Computed values

According to r2SCAN+rVV10, wurtzite ZnO with Na on 8.33% of the cation sites and Sc on 8.33% of the cation sites (stress-free, one quasi-random Zn40Na4Sc4O48 cell, single domain) has a piezoelectric tensor component e33 at fixed internal coordinates of -0.59 C/m², an e33 − e33^(0), with e33^(0) the clamped-ion term of 2.09 C/m² and a frozen-ion elastic constant C33 of 280 GPa.
At the r2SCAN+rVV10 level, polar orthorhombic (Pca21) ZrO2 with Ge on 3.12% of the cation sites and Ce on 3.12% of the cation sites (stress-free, one quasi-random Zr30GeCeO64 cell, single domain, axis 1 the long one and 3 along the polarization as counted from fluorite) shows a piezoelectric tensor component e33 at fixed internal coordinates of 0.63 C/m², an e33 − e33^(0), with e33^(0) the clamped-ion term of -2.42 C/m² and a frozen-ion elastic constant C33 of 424 GPa.
According to r2SCAN+rVV10, Y-doped polar orthorhombic Hf0.25Zr0.75O2 (Pca2₁) with Y on 6.25% of cation sites and charge-compensating vacancies on 1.56% of O sites (stress-free, one quasi-random Zr23Hf7Y2O63 cell, single domain, axis 1 the long one and 3 along the polarization as counted from fluorite) has a piezoelectric tensor component e33 at fixed internal coordinates of 0.60 C/m², an e33 − e33^(0), with e33^(0) the clamped-ion term of -2.08 C/m² and a frozen-ion elastic constant C33 of 422 GPa.
According to r2SCAN+rVV10, polar orthorhombic ZrO2 (space group Pca2_1) with 3.12% of the cations replaced by La and 1.56% of the anions replaced by H (stress-free, one quasi-random Zr31LaO63H cell, single domain, axis 1 the long one and 3 along the polarization as counted from fluorite) has a piezoelectric tensor component e33 at fixed internal coordinates of 0.64 C/m², an e33 − e33^(0), with e33^(0) the clamped-ion term of -2.30 C/m² and a frozen-ion elastic constant C33 of 413 GPa.